- amorphous HfO2 with 6.7 OH per nm², reaction [C2H5O]* + HfI4 → I* + [C2H5O]HfI3 at a full inhibitor layer of ethanol (bound by EtOH + OH* → C2H5O* + H2O; 5.9 per nm²), less one molecule per cell,, 1.19 nm² cell: HSE06-D3(BJ)//r2SCAN+rVV10 (remark: not checked against measurements; one patch of a glass that a learned potential made) ΔEr for non-interacting reactants going to non-interacting products -0.68 eV